Calculated properties

Al3Nb12Pt (Pmmm) by r2SCAN meta-GGA → CIE L* 83, a* 1, color parameter b* 4, C* 4